amorphous In-Ga oxide (In:Ga = 2:1), In atom (neighbours O at 2.06, 2.11, 2.17, 2.18, 2.36 and 2.39 Å; nearest metal Ga at 3.16 Å; 2.43 Å from the defect) at interstitial H (charge +1; as a hydroxyl; nearest metals In at 2.4 Å, In at 2.4 Å, In at 3.0 Å, Ga at 3.1 Å and Ga at 3.1 Å) by r2SCAN (remark: not checked against measurements; a learned potential made the glass; without the cell's charged background, about 0.2 eV higher per unit of positive charge; with the core hole its sign may differ) -> initial-state In 1s binding-energy shift (relative to its element's mean in the defect-free film) -0.19 eV, initial-state In 1s binding-energy shift (relative to the same atom without the defect) -0.41 eV
uncovered (110) face of molybdenum, band of the rock of CH3 bonded to N (the 3rd highest in wavenumber of 4 such; one mode per cell) at the reacting site before the step NMe2* → MeN=CH2* + H* (earlier: NMe2 is adsorbed alone), cell area 1.1 nm² by rev-vdW-DF2 (remark: such values missed their lab check in r2SCAN+rVV10) -> harmonic wavenumber 1040 cm-1
Si$_2$H$_6$(a) → SiH$_3$SiH$_2$(a) + H(a) on Si-terminated t-MoSi$_2$(112) predosed to a coverage of 7.3 O atoms/nm², surface cell area 1.24 nm² by r2SCAN+rVV10//rev-vdW-DF2 (remark: the same calculation in rev-vdW-DF2 missed its lab check on clean surfaces' barriers; the surface itself rearranges; the layer rearranges into a lower form than its reference; counts from the reactant's rearranged layer; may include a further rebuilding of the surface; a lower path may have been missed) -> reverse activation barrier from the separately adsorbed products 0.87 eV
the product complex of the gas-phase protolysis Hf(N(CH3)2)4 + HI → Hf(N(CH3)2)3I + HN(CH3)2, singlet by ωB97X-D3(BJ) -> H-N distance (bond that the reaction forms) 1.02 Å, H-N Mayer bond order (bond that the reaction forms) 0.94